Calculated properties

Task: estimate the DFT (r2SCAN) result for AgRhSnS4 (Imma).
Answer: Rh–S nearest-neighbor distance 2.39 Å, Ag–S nearest-neighbor distance 2.49 Å and Sn–S nearest-neighbor distance 2.55 Å

Q: What does r2SCAN+U give for the titanium niobium oxide TiNbO<sub>4</sub> (#12)?
A: The Nb–O nearest-neighbor distance is 1.81 Å and the Ti–O nearest-neighbor distance is 1.94 Å.

Task: estimate the DFT (r2SCAN) result for the barium chromium arsenide BaCr<sub>2</sub>As<sub>2</sub> (#139).
Answer: Cr–As nearest-neighbor distance 2.53 Å and Ba–As nearest-neighbor distance 3.47 Å

Q: What does DFT (r2SCAN) give for the terbium osmium oxide Tb<sub>3</sub>OsO<sub>7</sub> (#63)?
A: The Os–O nearest-neighbor distance is 1.93 Å and the Tb–O nearest-neighbor distance is 2.22 Å.

Q: What does r2SCAN+rVV10 give for Ba<sub>3</sub>Ge<sub>2</sub>N<sub>2</sub> (#11)?
A: The Ge–N nearest-neighbor distance is 1.88 Å, the nearest-neighbour Ge–Ge distance is 2.48 Å and the Ba–N nearest-neighbor distance is 2.65 Å.

Task: estimate the DFT (r2SCAN) result for the cesium magnesium hydride CsMgH<sub>3</sub> (#166).
Answer: Mg–H nearest-neighbor distance 1.97 Å and Cs–H nearest-neighbor distance 3.12 Å

Q: What does DFT (r2SCAN) give for beta-Y<sub>2</sub>NCl<sub>3</sub>?
A: The Y–N nearest-neighbor distance is 2.23 Å and the Y–Cl nearest-neighbor distance is 2.74 Å.

Q: What does r2SCAN+U give for BaMo<sub>2</sub>O<sub>16</sub>P<sub>4</sub> (#14)?
A: The P–O nearest-neighbor distance is 1.48 Å, the Mo–O nearest-neighbor distance is 1.68 Å and the Ba–O nearest-neighbor distance is 2.67 Å.

Q: What does DFT (r2SCAN) give for the bismuth niobium oxide Bi<sub>12</sub>NbO<sub>20</sub> (#197)?
A: The Nb–O nearest-neighbor distance is 1.86 Å and the Bi–O nearest-neighbor distance is 2.11 Å.

Task: estimate the r2SCAN+U result for the nickel oxide Ni<sub>9</sub>O<sub>10</sub> (#2).
Answer: Ni–O nearest-neighbor distance 1.88 Å

Task: estimate the DFT (r2SCAN) result for the silver magnesium scandium fluoride Ag<sub>2</sub>MgScF<sub>7</sub> (#44).
Answer: Mg–F nearest-neighbor distance 1.94 Å, Sc–F nearest-neighbor distance 2.00 Å and Ag–F nearest-neighbor distance 2.35 Å

Task: estimate the r2SCAN+rVV10 result for the barium strontium telluride BaSr<sub>4</sub>Te<sub>5</sub> (#139).
Answer: Sr–Te nearest-neighbor distance 3.31 Å and Ba–Te nearest-neighbor distance 3.38 Å

Q: What does DFT (r2SCAN) give for Ba(BrO3)2·H2O (C2/c)?
A: The H–O nearest-neighbor distance is 0.97 Å, the Br–O nearest-neighbor distance is 1.65 Å and the Ba–O nearest-neighbor distance is 2.70 Å.

Q: What does DFT (r2SCAN) give for the calcium indium oxide Ca<sub>9</sub>In<sub>3</sub>O<sub>2</sub> (#12)?
A: The Ca–O nearest-neighbor distance is 2.31 Å and the Ca–In nearest-neighbor distance is 3.43 Å.

Q: What does DFT (r2SCAN) give for SnSr<sub>2</sub>S<sub>3</sub>F<sub>2</sub> (#62)?
A: The Sn–S nearest-neighbor distance is 2.35 Å and the Sr–F nearest-neighbor distance is 2.52 Å.

Task: estimate the DFT (r2SCAN) result for the lithium tin oxide Li<sub>8</sub>SnO<sub>6</sub> (#148).
Answer: Li–O nearest-neighbor distance 1.87 Å and Sn–O nearest-neighbor distance 2.09 Å

Q: What does DFT (r2SCAN) give for Yb2O2(CN2) (P-3m1)?
A: The C–N nearest-neighbor distance is 1.23 Å and the Yb–O nearest-neighbor distance is 2.19 Å.

Q: What does DFT (r2SCAN) give for HgAgPS<sub>4</sub> (#7)?
A: The P–S nearest-neighbor distance is 2.05 Å, the Ag–S nearest-neighbor distance is 2.56 Å and the Hg–S nearest-neighbor distance is 2.56 Å.

Task: estimate the DFT (r2SCAN) result for the magnesium tin oxide Mg<sub>2</sub>SnO<sub>4</sub> (#91).
Answer: Mg–O nearest-neighbor distance 1.98 Å and Sn–O nearest-neighbor distance 2.03 Å

Q: What does r2SCAN+U give for VAs<sub>2</sub>O<sub>7</sub> (#4)?
A: The As–O nearest-neighbor distance is 1.66 Å and the V–O nearest-neighbor distance is 1.88 Å.

Task: estimate the r2SCAN+rVV10 result for the copper zinc gallium telluride CuZn<sub>2</sub>GaTe<sub>4</sub> (#121).
Answer: Cu–Te nearest-neighbor distance 2.56 Å, Ga–Te nearest-neighbor distance 2.63 Å and Zn–Te nearest-neighbor distance 2.63 Å

Q: What does r2SCAN+U give for the hafnium vanadium oxide HfVO<sub>4</sub> (#13)?
A: The V–O nearest-neighbor distance is 1.82 Å and the Hf–O nearest-neighbor distance is 2.12 Å.

Task: estimate the DFT (r2SCAN) result for Sr5V3O13 (P63/m).
Answer: V–O nearest-neighbor distance 1.70 Å and Sr–O nearest-neighbor distance 2.50 Å

Task: estimate the r2SCAN+rVV10 result for MgAg<sub>2</sub>SiTe<sub>4</sub> (#121).
Answer: Si–Te nearest-neighbor distance 2.53 Å, Ag–Te nearest-neighbor distance 2.76 Å and Mg–Te nearest-neighbor distance 2.83 Å